Calculated properties

When Y4Se3O4 [Amm2] is calculated with hybrid DFT (HSE06), the density is 5.527 g cm⁻³, the mean nearest-neighbour (NN) spacing is 2.341 Å, the cell parameter a is 8.277 Å, the cell parameter along the b axis is 3.836 Å, the unit-cell edge length c is 12.42 Å and the average of the 4 shortest interatomic distances from the Y site is 2.254 Å. We ran DFT (r2SCAN) on RbCd4P2Bi [R-3m, No. 166] and found that its density is 5.925 g cm⁻³, its mean nearest-neighbour (NN) spacing is 2.763 Å, its cell parameter a is 4.499 Å, its unit-cell edge length c is 38.66 Å and its average of the 6 shortest interatomic distances from the Bi site is 2.975 Å.